Calculated properties

When the reaction C2H3O2* + H2 → AcOH + H* at a full inhibitor layer of acetic acid (bound by AcOH → C2H3O2* + ½ H2; 5.6 per nm²) on TiN (100), bare (surface cell area 1.78 nm²) is calculated with optB88-vdW//r2SCAN+rVV10 (remark: r2SCAN+rVV10 missed its lab check on layers' densities and losses), the reaction energy (from the separated reactants to the adsorbed products) is 1.09 eV, the reaction energy (from the separated reactants to the separated products) is 2.93 eV and the desorption energy of the gaseous product is 1.84 eV.